TiGa3N4 (space group Pm-3m); DFT (PBE) (remark: without LO-TO splitting); highest zone-center phonon 532 cm⁻¹
CoRh (space group P3m1); DFT (PBEsol); magnetic moment 0.96 μB per atom
Ti<sub>3</sub>ZrSi<sub>8</sub> (space group Amm2, no. 38), -0.75% uniaxial strain along [100]; DFT (PBEsol) (remark: doubtful: the average over energy may be far from the value at the Fermi level itself, and can even change the other way); density of states within about 0.4 eV of the Fermi level 0.288 states/eV per atom
Sn4ZnSe5 (space group I4/mmm), at 3 GPa; DFT (PBE); calculated band gap 0.00 eV
GaSc<sub>3</sub>N<sub>4</sub> (space group P4/mmm, no. 123); DFT (PBEsol); formation energy -1.57 eV per atom
hexagonal close-packed iridium, -2% biaxial strain in the (0001) plane; SevenNet-0 (machine-learned potential) (remark: without LO-TO splitting); highest zone-center phonon 102 cm⁻¹
Co3Ag3Al2 (space group Fmmm); EAM (force field); shear modulus (Hill average) 50.30 GPa; Young's modulus (Hill average) 135.2 GPa
Nb<sub>2</sub>Ta<sub>2</sub>CN<sub>3</sub> (space group I4/mmm, no. 139), at 10 GPa; DFT (PBEsol); volume 10.3 Å³ per atom
PbSn<sub>2</sub>S<sub>3</sub> (space group P-3m1, no. 164); DFT (PBE); formation energy -0.46 eV per atom
V<sub>4</sub>SnGe<sub>5</sub> (space group I-4, no. 82); PET-OMAD-S (machine-learned potential); formation energy 0.14 eV per atom
SnGe3Si2N8 (space group Pm), +0.75% uniaxial strain along [100]; DFT (PBE); electron effective mass 0.29 electron masses
ZrTi2N3 (space group Cmmm); DFT (PBEsol); calculated band gap 0.00 eV